Computed values

Q: What does r2SCAN give for HfTi2Ru2NiGa2Al [Amm2]?
A: The average bond length from Hf to its 13 closest atoms is 2.890 Å.

Q: What does r2SCAN give for HfTaSb$_{2}$ [No. 4]?
A: The average bond length from Hf to its 13 closest atoms is 3.155 Å and the average bond length from Ta to its 13 closest atoms is 3.147 Å.